Simulation summary

Compound, System, Method, Remark, Result
"initially bare diamond(100), with symmetric dimers (2×1), after adsorbing 7.9 O per nm²", "reaction H2O(g) → O(surface) + H2(g), 1.01 nm² cell", RPBE//r²SCAN+rVV10, "r2SCAN+rVV10 missed its lab check on metals; a rebuilt layer, which a real surface needn't reach; r2SCAN+rVV10's magnetism here may be an artefact", "coverage-averaged reaction energy, 0 → this coverage -0.02 eV"
"initially bare Si(100), with buckled dimers (p(2×2)), after adsorbing 5.1 HBr per nm²", "reaction HBr(g) → HBr(surface, split or whole), 1.18 nm² cell", r²SCAN+rVV10, "this method missed its lab check on metals; a rebuilt layer, which a real surface needn't reach", "coverage-averaged reaction energy, 0 → this coverage -2.35 eV; mean energy of reaction for raising the coverage from 3.4 per nm² to this value -0.89 eV"
"α-cristobalite SiO2(101) with 4.9 single silanols per nm², after replacing 2.5 OH per nm² by F", "reaction OH(surface) + 1/2 F2(g) → F(surface) + 1/2 O2(g) + 1/2 H2(g), 1.63 nm² cell", r²SCAN+rVV10, not checked against measurements, "coverage-averaged reaction energy, 0 → this coverage -0.68 eV"
"monolayer MoS2, after adsorbing 2.9 F per nm²", "reaction 1/2 F2(g) → F(surface), 1.40 nm² cell", HSE06//r²SCAN+rVV10, "not checked against measurements; a rebuilt layer, which a real surface needn't reach", "coverage-averaged reaction energy, 0 → this coverage -0.97 eV; mean energy of reaction for raising the coverage from 1.4 per nm² to this value -1.22 eV"
"initially bare GaN(10-10), after adsorbing 6.1 HCl per nm²", "reaction HCl(g) → HCl(surface, split or whole), 0.99 nm² cell", rev-vdW-DF2//r²SCAN+rVV10, not checked against measurements, "coverage-averaged reaction energy, 0 → this coverage -2.76 eV; mean energy of reaction for raising the coverage from 4.1 per nm² to this value -2.32 eV"
initially unpassivated copper (111) surface with iodine adsorbed to an areal density of 1.5 atoms/nm², "reaction HI(g) → I(surface) + 1/2 H2(g), 0.66 nm² cell", rev-vdW-DF2//r²SCAN+rVV10, r2SCAN+rVV10 missed its lab check, "coverage-averaged reaction energy, 0 → this coverage -1.69 eV"
"hydroxylated wurtzite ZnO(0001), with 5.6 bridging OH per nm², after adsorbing 5.5 HCl per nm²", "reaction HCl(g) → HCl(surface, split or whole), 1.08 nm² cell", HSE06//r²SCAN+rVV10, "not checked against measurements; a rebuilt layer, which a real surface needn't reach; the polar slab has an unscreened field", "coverage-averaged reaction energy, 0 → this coverage -1.77 eV; mean energy of reaction for raising the coverage from 3.7 per nm² to this value -1.36 eV"
bixbyite In2O3(111) slab with 4.5 H adatoms per nm² on its originally bare surface, "reaction H(g) → H(surface), 1.78 nm² cell", RPBE//r²SCAN+rVV10, "not checked against measurements; a rebuilt layer, which a real surface needn't reach; electrons probably enter the slab's conduction band, so it's sensitive to the cell and method", "coverage-averaged reaction energy, 0 → this coverage -2.53 eV"